Simulation summary

| Compound | Symmetry | System | Method | Remark | Result |
|---|---|---|---|---|---|
| Ge2 Lu2 O7 | C2/m | (110)-oriented surface, atoms: as cut | r2SCAN | - | semilocal ionization energy 7.32 eV; CBM depth below vacuum (semi-local functional) 2.82 eV |
| Al2 Ca3 O6 | R-3m | (01-12)-oriented surface | r2SCAN | a learned potential puts a cut that couldn't be used 0.13 J/m² lower; the crystal distorts in a learned potential | semilocal ionization energy 4.03 eV; CBM depth below vacuum (semi-local functional) 0.23 eV |
| MgC2S2O6F6 | R-3 | (0001) surface | r2SCAN+D3 | - | semilocal ionization energy 8.36 eV; CBM depth below vacuum (semi-local functional) 0.60 eV |
| chalcopyrite AgGaS2 | - | (110)-oriented surface | r2SCAN+rVV10 | - | semilocal ionization energy 6.06 eV; CBM depth below vacuum (semi-local functional) 4.42 eV |
| Bi3O2Se3 | I4/mmm | (001) surface, atoms: as cut | r2SCAN+rVV10 | - | semilocal ionization energy 4.97 eV; CBM depth below vacuum (semi-local functional) 4.38 eV |
| Al1 Cd1 Sb1 Te1 | R3m | (11-20)-oriented surface | r2SCAN+D3 | - | semilocal ionization energy 5.17 eV; CBM depth below vacuum (semi-local functional) 3.63 eV |
| B3 BeTe | - | (110)-oriented surface, atoms: as cut, against: water | r2SCAN+rVV10 | - | semilocal ionization energy 4.95 eV; CBM depth below vacuum (semi-local functional) 2.79 eV |
| In1 O1 Rb1 | C2/m | (100)-oriented surface | r2SCAN+rVV10 | - | semilocal ionization energy 3.27 eV; CBM depth below vacuum (semi-local functional) 2.37 eV |
| As2 Mg1 Zn2 | P-3m1 | (10-11)-oriented surface, against: InP | r2SCAN+rVV10 | - | semilocal ionization energy 4.16 eV; CBM depth below vacuum (semi-local functional) 3.67 eV |
| Nb2 O8 Ti1 Zn1 | P2 | (101)-oriented surface, against: Si | r2SCAN+rVV10 | a learned potential puts a cut that couldn't be used 0.22 J/m² lower | semilocal ionization energy 7.92 eV; CBM depth below vacuum (semi-local functional) 4.96 eV; semilocal conduction band offset relative to Si -0.38 eV; energy barrier for hole transfer from silicon with no hybrid-functional correction 2.62 eV; limiting carrier injection barrier from silicon without a hybrid functional -0.38 eV |
| B1 O6 Sc3 | Pnma | (021)-oriented surface | r2SCAN+rVV10 | about 2.1 eV less on a face of like energy | semilocal ionization energy 7.76 eV; CBM depth below vacuum (semi-local functional) 2.87 eV |
| ZnGa2GeN4 | Pmn21 | (110) surface, against: water | r2SCAN+rVV10 | - | semilocal ionization energy 6.04 eV; CBM depth below vacuum (semi-local functional) 3.76 eV |